Calculated properties

Nb$_3$W$_6$Ta$_2$Mo (Immm, orthorhombic) by HISS => calculated band gap 0.00 eV